When an O atom (in N2O; bonded to N, and to Si of the surface) of reacted N2O (turned into CH3N2O (with CH3 from the slab, on Si)) on α-cristobalite SiO2(101) with 2.4 OSiMe3 and 2.4 OH per nm² (coverage 0.61 per nm²) is calculated with PBEsol ΔSCF on r2SCAN+rVV10 geometries (remark: its lab check passed, but had no case like this; one of several forms of this termination; other products may be lower), the O 1s core ionization energy (relative to the vacuum level of the surface with no adsorbate, calibrated using one experimental peak) is 537.50 eV and the XPS chemical shift of O 1s from the substrate component is 0.28 eV.